Simulation summary

With rev-vdW-DF2, we obtain for ScCp adsorbed on Sc/Si-terminated ScSi(010) (axes c < a < b) (remark: the program warned about an electronic state) a Bader charge on the adsorbate (net) of 0.05 e, an adsorbate-induced work function change, one adsorbate per 1.16 nm² of 0.10 eV and a maximum harmonic vibrational wavenumber of the adsorbate of 3135 cm^-1.
With HSE06, we obtain for the H_i defect in elemental silicon (lowest-energy configuration for each charge state) an E(+/-) - E_VBM of 0.78 eV, a d(E_T − E_V)/dp, +1/-1 level of -28 meV/GPa and a pressure derivative of the (+1/-1) level depth below the conduction-band minimum of 11 meV/GPa.
With HSE06, we obtain for the Co_Si defect in 4H-carborundum (lowest-energy configuration for each charge state) (remark: the spin is unsure; not checked against measurements) an E(0/-) - E_VBM of 1.29 eV, a d(E_T − E_V)/dp, 0/-1 level of 14 meV/GPa and a pressure derivative of the (0/-1) level depth below the conduction-band minimum of -12 meV/GPa.
Calculations on the gas-phase dissociation Ta(SiMe3)Cl4 → Ta(SiMe3)Cl3 + Cl with ωB97M-V//ωB97X-D3(BJ) (remark: not checked against measurements) yield a bond dissociation energy (BDE) at 0 K of 3.86 eV.
With ωB97M-V/C-PCM//B3LYP-D4, we obtain for the aqueous cleavage of the Zn-O bond of Zn(OH)(H2O)2-OZn(OH)(H2O)2 (a cluster model of an oxide of In, Ga, Zn or Sn, such as IGZO or ITO) by acid hydrolysis with H3O⁺ (3 further explicit waters, etchant at 1 mol/L, hydrolysis) (remark: this method missed its lab check; includes the metal's uptake of water; the metal may hold too few waters; forms with a further bridge, which can be much lower, were left out) a free energy change from the separate reactants to the Zn-O bond-breaking transition state at 25 °C of -31.8 kJ mol⁻¹ and a Gibbs free energy of the product complex relative to the separated reactants at 25 °C of -47.0 kJ mol⁻¹.
With HSE06, we obtain for an added As atom (bonded to 1 O at 1.83 Å and 2 Si at 2.38 to 2.39 Å; 0.5 Å into the Si from the Si/SiO2 interface at the channel's upper face) at a Si dangling bond (backed by two Si and one O) with As in place of the Si (charge 0; 0.5 Å into the Si from the Si/SiO2 interface at the channel's upper face) in a stack of HfO2/SiO2 on Si(001) (remark: one small model of the interface) an arsenic partial atomic charge (IAO scheme, ground state) of 0.37 e.
With HISS, we obtain for N on O's site in amorphous InGaZnO4 (cooled at 3 K/ps) (at an O site originally bonded to In at 2.06 Å, In at 2.09 Å, In at 2.10 Å) (remark: a learned potential made the glass; not checked against measurements, and a related check on crystals missed; one site in one model) an O-vacancy filling reaction energy vs. ½N2 (q_empty = 0, q_filled = -1, E_F at CBM, favorable below zero) of 0.32 eV and an O-vacancy filling reaction energy vs. ½N2 (q_empty = +2, q_filled = -1, E_F at CBM, favorable below zero) of -1.21 eV.
With HSE06, we obtain for wurtzite-type AlN with scandium substituted on 41.7% of the cation sites (fully relaxed, single Al28Sc20N48 SQS, single domain) (remark: functionals disagree widely) a d33,f of a substrate-clamped film along the c axis of 16.97 pm/V.
With r2SCAN+rVV10//rev-vdW-DF2, we obtain for the reaction Rh(Cp)* → Rh(cyclo[CCHCHCHCH])* + H* on Al/Rh-terminated RhAl(110) (remark: this method puts whole depositions too far uphill) a reaction energy relative to isolated adsorbed species, without coadsorbate interactions of 0.66 eV.
Calculations on Mo-site Pd at a (110) planar stacking fault (SF) in moly disilicide in I4/mmm, tetragonal (displacement vector 1/4[1-11]) with RPBE on r2SCAN geometries (remark: not checked against measurements) yield an E_seg at the site nearest the fault plane, negative for binding of 0.523 eV and an E_seg at the most stable site near the fault, negative for binding of -0.059 eV.
Calculations on an In atom (bonded to 5 O; 3.16 Å from the defect) at an O vacancy holding one H (charge -1; as H on metal; the missing O was bonded to 3 In and 1 Zn; nearest metals In at 1.8 Å, In at 2.0 Å, Zn at 2.1 Å, In at 3.2 Å and In at 3.4 Å) in In-Zn-O in the amorphous phase (In:Zn at. ratio 2:1) with LAK on r2SCAN geometries (remark: such values missed their lab check, which had only other elements; a learned potential made the glass; it may ionize in a larger cell; metals trap two of the electrons, and in HSE06 such forms are almost never as stable as charge +1; includes a lasting rearrangement of the glass; the sign means little, as η is near 1) yield a C_Q(¹¹⁵In) of -317 MHz.
With ωB97M-V//ωB97X-D3(BJ), we obtain for the reaction C2F5Cl(g) + e⁻ → CF3CFCl⁺(g) + F⁻(g) + e⁻ (parent molecule: chloropentafluoroethane) (remark: not checked against measurements) a minimum energy thermochemically required for the reaction at 0 K of 10.51 eV.